Calculated properties

## LuScTa2O8 in No. 3, zirconium substituting for tantalum (ZrTa) (site 2 of 2), 1 in 4
r²SCAN results
lattice parameter along the a axis: 4.966 Å
b: 5.705 Å
lattice constant c: 5.215 Å
mean distance between the dopant and its 6 nearest neighbours: 2.108 Å
lattice volume change on a per-atom basis: 1.481 %